Crystal  Symmetry  System  Functional  Remark  Result  experiment
MoWVSnS8  Cm  -  LDA  doubtful: it includes the strain energy of another functional's geometry  formation energy -0.7 eV/atom  -
Sr2NiO3Cl  -  (100) film, about 8 Å thick  PBEsol  -  magnetic moment 0.2 μB/atom  -
AgSb  P2_1/m  -  r²SCAN-L  -  density of states within about 0.4 eV of the Fermi level 0.449 states/eV per atom  -
ordered WSe0.5Te1.5  Cm  -  rVV10  without LO-TO splitting  highest zone-center phonon 249 cm-1  -
Y2PdSe  R-3m  tellurium replacing selenium (Te_Se), 1/7 substitution  r2SCAN  -  lattice constant a 3.989 Å; lattice constant c 21.48 Å; change in volume per atom 0.987 %  -
BaMgGe  P2_13  -  r²SCAN+D3(BJ)-ATM  -  hole mass (harmonic mean over directions) 0.537 m_e  -
MgV2HfO6  R3  Zr substituting for Hf, 1 in 4  r2SCAN  -  lattice constant a 5.160 Å; lattice constant c 13.93 Å; mean distance from the doped site to its 6 nearest neighbours 2.115 Å; change in volume per atom 0.081 %  -
Hf4NiGe4  C2/m  (110) surface, 3.5 Å film  r2SCAN  -  mean distance to the nearest neighbour 2.579 Å; distance between the film's outermost nuclei 3.372 Å; shortest distance between two atoms 2.426 Å  -
AcMnOTe2  C2/m  neutral interstitial hydrogen atom (H_i), supercell of 30 atoms  SOGGA  not the ground state  density of states within about 0.4 eV of the Fermi level 0.349 states/eV per atom; spin polarisation near the Fermi level 31.96 %; net spin moment of the cell 23.53 μB; largest spin moment on one atom 3.987 μB  -
KClF2  R-3m  (11-20) slab, 8.6 Å thick film  HSE06  -  calculated smallest direct gap 5.311 eV  -
delafossite ScAgO2  -  (11-20) slab, 6.4 Å thick film  PBEsol  -  electron affinity 2.7 eV  -
Zr3PtNi2Zn3  P31m  neutral Zr vacancy, 27-atom cell, from the pure elements  PBEsol  -  formation energy 2.3 eV  -
ordered MgS0.2Te0.6Se0.2  Cm  -  PET-MAD-S 1.6 (machine-learned potential)  -  shear modulus (Hill average) 15.74 GPa; Young's modulus (Hill average) 41.90 GPa; highest zone-centre vibration of the computed cell 346.3 cm⁻¹; energy of mixing from Mg5SSe4 and Mg5STe4 in the Imm2 structure 5.815 meV/atom; Poisson's ratio (Hill average) 0.331; longitudinal speed of sound in a polycrystal 4.254 km/s  -
TaRuCuPt3  R3m  -  PBEsol  -  density of states within about 0.4 eV of the Fermi level 0.912 states/eV per atom  -
SnPtO4  Cmmm  -  rSCAN  doubtful: the gap is so narrow that the bands may be crossed or inverted  calculated band gap 0.1 eV  -
BiSbSeTe2  Cm  sheet, 2-layer  LDA  doubtful  ionization potential 5.7 eV  -
Ta2InSe2S2  Imm2  (100) slab, 8.5 Å thick film  r²SCAN+SOC  doubtful: it includes the strain energy of another functional's geometry  surface energy 0.9 J/m2  -
CsCl2  C2/m  -  HLE16  -  calculated smallest direct gap 2.431 eV  -
VSnO2  R-3m  -  PBEsol  -  density of states within about 0.4 eV of the Fermi level 0.717 states/eV per atom; spin polarisation near the Fermi level 80.91 %; largest spin moment on one atom 1.513 μB  -
Co  R-3m  (0001) slab, 6.7 Å thick film  r²SCAN+rVV10  -  work function 4.7 eV  Co (P63/mmc): work function 5.2 eV (single crystal, (0001) face, angle-resolved photoemission)
HfZrCSb  P-3m1  neutral C interstitial, 32-atom cell  PBEsol  -  density of states within about 0.4 eV of the Fermi level 0.424 states/eV per atom  -
Ni3CuAl4  Im-3m  -  vdW-DF2  -  density of states within about 0.4 eV of the Fermi level 0.334 states/eV per atom  -
PdPS  P2_13  (001) slab, 11.6 Å thick film  rMS-RPBEl  -  ionization potential 5.0 eV  -
ScNi2Zn10  P-1  Co substituting for Ni, 1 in 4  r2SCAN  -  lattice constant a 4.976 Å; lattice constant b 6.529 Å; lattice constant c 6.563 Å; mean distance from the doped site to its 10 nearest neighbours 2.474 Å; change in volume per atom 0.021 %  -
AgCuAl2Se4  I-42m  (100) slab, 8.4 Å thick film  r²SCAN+D3(BJ)  -  electron affinity 4.7 eV  -
D019 Ni3In  -  -  MVS  -  density of states within about 0.4 eV of the Fermi level 0.957 states/eV per atom; spin polarisation near the Fermi level -57.61 %; largest spin moment on one atom 0.348 μB  -
MnCo4Al5  P4/mmm  (110) slab, 4.0 Å thick film  HSE06  -  density of states within about 0.2 eV of the Fermi level 0.204 states/eV per atom; spin polarisation near the Fermi level 1.87 %; largest spin moment on one atom 3.984 μB  -
Ti5B6  Cmmm  tungsten replacing titanium (W_Ti) (site 3 of 3), 1/20 substitution  HSE06  doubtful: the average over energy may be far from the value at the Fermi level itself, and can even change the other way  density of states within about 0.4 eV of the Fermi level 0.285 states/eV per atom  -
chalcopyrite MgSiP2  -  bromine replacing phosphorus (Br_P), 1/32 substitution  r2SCAN  -  calculated widest gap near the Fermi level 1.395 eV; calculated gap between filled and empty levels 0.182 eV  undoped MgSiP2 (chalcopyrite, I-42d): band gap 2.03 eV
NaBGeO4  I-4  (100) slab, 7.2 Å thick film  vdW-DF-cx  doubtful: it includes the strain energy of another functional's geometry  surface energy 0.9 J/m2  -
Nb7Ir6  R-3m  (10-11) slab, 8.9 Å thick film  r2SCAN  -  work function 4.4 eV  -
Pd8Ag5Au  C2/m  -  PBEsol  -  calculated band gap 0.0 eV  -